Calculations on Ru(PF$_{2}$)$_{2}$ on Ru(0001) with optB88-vdW//rev-vdW-DF2 (remark: the same calculation in rev-vdW-DF2 missed its lab check) yield a formation energy (against Ru(s), HF(g), PH3(g) and H2(g)) of -4.55 eV.

Calculations on CH$_{2}$ on Mo(321) with RPBE//rev-vdW-DF2 (remark: the same calculation in rev-vdW-DF2 missed its lab check) yield a formation energy (against CH4(g) and H2(g)) of 0.76 eV.

Calculations on CH$_{3}$CHC(O)CHCHCHC on Rh(111) with optB88-vdW//rev-vdW-DF2 (remark: the same calculation in rev-vdW-DF2 missed its lab check) yield a formation energy (against CH4(g), H2O(g) and H2(g)) of 5.95 eV.

With r²SCAN, we obtain for F_O in a-InGaZnO$_{4}$ (cooling rate 3 K/ps) (E$_{F}$ = E$_{CBM}$, chemical potentials from ½F$_{2}$ and ½O$_{2}$, O site with bonds of 1.85 Å to Ga, 1.97 and 2.14 Å to Zn and 2.21 Å to In before substitution) (remark: a learned potential made the glass; not checked against measurements; one site in one model) a formation energy (charge +1) of -0.68 eV.